First-principles data

| Formula | Symmetry | System | Functional | Result |
|---|---|---|---|---|
| orthorhombic B₈P₆SbAs | Amm2 | -1.2% axial strain in the [001] direction | TM | calculated direct gap Eg,dir 1.028 eV |
| MnNi7 | I4/mmm | on the lattice of MnFe7 | OFR2 | net magnetic moment μ 0.91 Bohr magnetons per atom |
| tetragonal CdBaAsF | P4/nmm | - | HSEsol | calculated VBM–CBM gap 1.61 eV |
| Cs2PtTe2 | Immm | - | PBEsol | formation enthalpy -0.82 eV atom⁻¹ |
| monoclinic MnLaOTe₂ | C2/m | - | PBEsol+SOC | net magnetic moment μ 0.80 Bohr magnetons per atom |
| tetragonal SnCaO₃ | P4/mbm | - | TASK | energy at which optical absorption first reaches 10 per micrometre 5.308 eV; R(589 nm) 8.482 %; RI at 589 nm 1.822; extinction coefficient κ (λ = 589 nm) 0.000; RI at 193 nm 2.077; extinction coefficient κ (λ = 193 nm) 0.278 |
| rhombohedral SbBSe | R-3m | - | rVV10 | N(E) within ~0.2 eV of EF 0.156 states/eV per atom |
| tetragonal HfCaN₂ | P4/nmm | - | vdW-DF-cx | formation enthalpy -1.82 eV atom⁻¹ |